Calculated properties

1. a-InGaZnO4 cooled at a rate of 3 × 10¹² K/s, O atom (neighbours Ga at 2.11 Å (which has 5 O), In at 2.16 Å (5 O), In at 2.18 Å (5 O), In at 2.20 Å (6 O); 3.09 Å from the defect) at an O vacancy (charge +2; the missing O was bonded to 1 Ga and 2 Zn; nearest metals Zn at 2.1 Å, Ga at 2.1 Å, Zn at 2.9 Å, In at 2.9 Å and Ga at 3.1 Å): r²SCAN with a full core hole (remark: such values missed their lab check; a learned potential made the glass; includes a lasting rearrangement of the glass) oxygen K-edge absorption threshold shift ΔE relative to the same atom in the absence of the defect -0.65 eV, defect-induced shift of the same atom's O K-edge absorption centroid 0.01 eV
2. amorphous In-Ga-Zn-O (In:Ga:Zn = 4:1:1), O atom (neighbours Ga at 1.87 Å (which has 4 O), Ga at 1.98 Å (4 O), Zn at 2.05 Å (3 O), In at 2.18 Å (5 O); 2.54 Å from the defect) at an O vacancy (charge 0; the missing O was bonded to 2 In, 1 Ga and 1 Zn; nearest metals Zn at 1.7 Å, Ga at 1.7 Å, In at 2.4 Å, In at 2.4 Å and Ga at 3.3 Å): LAK with a full core hole on r²SCAN geometries (remark: such values missed their lab check; a learned potential made the glass) oxygen K-edge absorption threshold shift ΔE relative to the same atom in the absence of the defect -0.41 eV, defect-induced shift of the same atom's O K-edge absorption centroid -0.08 eV
3. amorphous In-Ga-Zn oxide (In:Ga:Zn = 2:1:2), O atom (neighbours Ga at 1.95 Å (which has 4 O), Ga at 1.99 Å (4 O), Zn at 2.11 Å (5 O), In at 2.33 Å (5 O); 1.64 Å from the defect) at an O vacancy (charge +2; the missing O was bonded to 2 In, 1 Ga and 1 Zn; nearest metals Ga at 1.6 Å, Zn at 1.9 Å, In at 2.5 Å, In at 2.7 Å and In at 3.3 Å): LAK with a full core hole on r²SCAN geometries (remark: such values missed their lab check; a learned potential made the glass; includes a lasting rearrangement of the glass) oxygen K-edge absorption threshold shift ΔE relative to the same atom in the absence of the defect -1.08 eV, defect-induced shift of the same atom's O K-edge absorption centroid 0.00 eV
4. amorphous gallium-zinc oxide (2:1 Ga:Zn), O atom (neighbours Ga at 1.87 Å (which has 3 O), Ga at 1.88 Å (5 O), Ga at 1.98 Å (5 O); 3.06 Å from the defect) at an O vacancy (charge 0; the missing O was bonded to 3 Ga; nearest metals Ga at 1.4 Å, Ga at 1.6 Å, Ga at 2.0 Å, Zn at 3.4 Å and Ga at 3.5 Å): r²SCAN with a full core hole (remark: such values missed their lab check; a learned potential made the glass) oxygen K-edge absorption threshold shift ΔE relative to the same atom in the absence of the defect -1.02 eV, defect-induced shift of the same atom's O K-edge absorption centroid 0.12 eV
5. amorphous In-Zn oxide (In:Zn = 1:2), O atom (neighbours Zn at 1.84 Å (which has 3 O), Zn at 1.89 Å (4 O), In at 2.02 Å (5 O); 3.56 Å from the defect) at an O vacancy (charge 0; the missing O was bonded to 1 In and 3 Zn; nearest metals Zn at 1.7 Å, In at 2.4 Å, Zn at 2.4 Å, Zn at 2.7 Å and Zn at 3.0 Å): r²SCAN with a full core hole (remark: such values missed their lab check; a learned potential made the glass) oxygen K-edge absorption threshold shift ΔE relative to the same atom in the absence of the defect 0.04 eV, defect-induced shift of the same atom's O K-edge absorption centroid 0.04 eV
6. amorphous indium-zinc oxide (5:1 In:Zn), O atom (neighbours Zn at 2.01 Å (which has 3 O), In at 2.05 Å (6 O), Zn at 2.09 Å (4 O), In at 2.18 Å (6 O); 2.76 Å from the defect) at an O vacancy (charge 0; the missing O was bonded to 1 In and 2 Zn; nearest metals Zn at 1.6 Å, Zn at 1.6 Å, In at 1.8 Å, In at 3.1 Å and In at 3.6 Å): LAK with a full core hole on r²SCAN geometries (remark: such values missed their lab check; a learned potential made the glass) oxygen K-edge absorption threshold shift ΔE relative to the same atom in the absence of the defect -0.15 eV, defect-induced shift of the same atom's O K-edge absorption centroid 0.01 eV
7. amorphous indium-gallium oxide (1:2 In:Ga), O atom (of a hydroxyl; neighbours Ga at 1.87 Å (which has 4 O), Ga at 2.20 Å (5 O), Ga at 2.31 Å (5 O); H at 1.008 Å; 1.01 Å from the defect) at interstitial H (charge +1; as a hydroxyl; nearest metals Ga at 2.2 Å, Ga at 2.4 Å, Ga at 2.7 Å, Ga at 2.7 Å and Ga at 2.8 Å): LAK with a full core hole on r²SCAN geometries (remark: such values missed their lab check; a learned potential made the glass; includes a lasting rearrangement of the glass) oxygen K-edge absorption threshold shift ΔE relative to the same atom in the absence of the defect 1.34 eV, defect-induced shift of the same atom's O K-edge absorption centroid 0.85 eV
8. amorphous Ga-Zn oxide (Ga:Zn = 1:5), O atom (of a hydroxyl; neighbours Zn at 2.06 Å (which has 4 O), Zn at 2.14 Å (5 O), Ga at 2.15 Å (5 O); H at 0.970 Å; 0.97 Å from the defect) at interstitial H (charge +1; as a hydroxyl; nearest metals Zn at 2.5 Å, Zn at 2.5 Å, Ga at 2.7 Å, Zn at 2.9 Å and Zn at 3.3 Å): LAK with a full core hole on r²SCAN geometries (remark: such values missed their lab check; a learned potential made the glass) oxygen K-edge absorption threshold shift ΔE relative to the same atom in the absence of the defect 0.79 eV, defect-induced shift of the same atom's O K-edge absorption centroid 0.50 eV
9. amorphous In-Ga-Zn-O (In:Ga:Zn = 3:2:1), O atom (neighbours Ga at 1.81 Å (which has 4 O), Ga at 1.88 Å (5 O), In at 2.10 Å (6 O); 3.44 Å from the defect) at an O vacancy (charge 0; the missing O was bonded to 3 In and 1 Ga; nearest metals In at 1.9 Å, In at 2.1 Å, In at 2.4 Å, Ga at 2.4 Å and Ga at 3.7 Å): r²SCAN with half a core hole (remark: such values missed their lab check; a learned potential made the glass; it may ionize in a larger cell) oxygen K-edge absorption threshold shift ΔE relative to the same atom in the absence of the defect -0.10 eV, defect-induced shift of the same atom's O K-edge absorption centroid 0.08 eV
10. amorphous Ga-Zn oxide (Ga:Zn = 1:1), O atom (neighbours Ga at 1.86 Å (which has 4 O), Ga at 1.88 Å (4 O), Zn at 2.04 Å (4 O); 3.5 Å from the defect) at an O vacancy (charge 0; the missing O was bonded to 2 Ga and 1 Zn; nearest metals Ga at 1.2 Å, Ga at 1.7 Å, Zn at 2.7 Å, Ga at 3.1 Å and Zn at 3.3 Å): r²SCAN with a full core hole (remark: such values missed their lab check; a learned potential made the glass) oxygen K-edge absorption threshold shift ΔE relative to the same atom in the absence of the defect -0.65 eV, defect-induced shift of the same atom's O K-edge absorption centroid -0.06 eV
11. amorphous In-Ga-Zn-O (In:Ga:Zn = 1:3:2), O atom (neighbours Ga at 1.85 Å (which has 4 O), Zn at 1.99 Å (4 O), In at 2.10 Å (5 O); 2.66 Å from the defect) at an O vacancy (charge 0; the missing O was bonded to 1 In, 1 Ga and 2 Zn; nearest metals Ga at 1.5 Å, Zn at 1.5 Å, Zn at 2.3 Å, In at 2.7 Å and Ga at 3.4 Å): LAK with a full core hole on r²SCAN geometries (remark: such values missed their lab check; a learned potential made the glass) oxygen K-edge absorption threshold shift ΔE relative to the same atom in the absence of the defect 0.18 eV, defect-induced shift of the same atom's O K-edge absorption centroid -0.09 eV
12. amorphous In2O3, O atom (of a hydroxyl; neighbours In at 2.19 Å (which has 6 O), In at 2.32 Å (6 O), In at 2.43 Å (7 O); H at 0.976 Å; 0.98 Å from the defect) at interstitial H (charge +1; as a hydroxyl; nearest metals In at 2.4 Å, In at 2.7 Å, In at 2.7 Å, In at 2.8 Å and In at 2.8 Å): r²SCAN with a full core hole (remark: such values missed their lab check; a learned potential made the glass) oxygen K-edge absorption threshold shift ΔE relative to the same atom in the absence of the defect 1.99 eV, defect-induced shift of the same atom's O K-edge absorption centroid 1.12 eV
13. amorphous In-Ga-Zn oxide (In:Ga:Zn = 1:4:1), O atom (neighbours Ga at 1.82 Å (which has 4 O), Ga at 1.87 Å (4 O), Ga at 2.19 Å (5 O); 2.62 Å from the defect) at an O vacancy (charge +2; the missing O was bonded to 2 Ga and 1 Zn; nearest metals Ga at 1.6 Å, Ga at 2.4 Å, Zn at 2.7 Å, Ga at 3.0 Å and Ga at 3.5 Å): LAK with a full core hole on r²SCAN geometries (remark: such values missed their lab check; a learned potential made the glass; includes a lasting rearrangement of the glass) oxygen K-edge absorption threshold shift ΔE relative to the same atom in the absence of the defect 0.22 eV, defect-induced shift of the same atom's O K-edge absorption centroid 0.13 eV
14. amorphous Ga-Zn oxide (Ga:Zn = 1:2), O atom (neighbours Zn at 1.95 Å (which has 4 O), Zn at 1.95 Å (4 O), Zn at 1.99 Å (3 O), Zn at 2.06 Å (4 O); 2.98 Å from the defect) at an O vacancy (charge 0; the missing O was bonded to 1 Ga and 2 Zn; nearest metals Zn at 1.3 Å, Ga at 1.6 Å, Zn at 1.7 Å, Zn at 3.4 Å and Ga at 3.5 Å): LAK with a full core hole on r²SCAN geometries (remark: such values missed their lab check; a learned potential made the glass) oxygen K-edge absorption threshold shift ΔE relative to the same atom in the absence of the defect -0.43 eV, defect-induced shift of the same atom's O K-edge absorption centroid 0.19 eV
15. amorphous In-Ga-Zn-O (In:Ga:Zn = 2:3:1), O atom (of a hydroxyl; neighbours In at 2.18 Å (which has 6 O), In at 2.35 Å (6 O), In at 2.36 Å (6 O); H at 0.974 Å; 0.97 Å from the defect) at interstitial H (charge +1; as a hydroxyl; nearest metals In at 2.7 Å, In at 2.8 Å, In at 2.9 Å, In at 2.9 Å and In at 3.0 Å): r²SCAN with a full core hole (remark: such values missed their lab check; a learned potential made the glass) oxygen K-edge absorption threshold shift ΔE relative to the same atom in the absence of the defect 2.33 eV, defect-induced shift of the same atom's O K-edge absorption centroid 1.06 eV
16. amorphous In-Ga-Zn-O (In:Ga:Zn = 5:1:6), O atom (neighbours Zn at 1.85 Å (which has 3 O), Ga at 1.85 Å (4 O), Zn at 2.00 Å (4 O), Zn at 2.40 Å (4 O); 3.93 Å from the defect) at an O vacancy (charge +2; the missing O was bonded to 1 In and 3 Zn; nearest metals Zn at 2.2 Å, In at 2.3 Å, Zn at 2.3 Å, Zn at 2.9 Å and Zn at 3.7 Å): r²SCAN with a full core hole (remark: such values missed their lab check; a learned potential made the glass; includes a lasting rearrangement of the glass) oxygen K-edge absorption threshold shift ΔE relative to the same atom in the absence of the defect 0.19 eV, defect-induced shift of the same atom's O K-edge absorption centroid -0.20 eV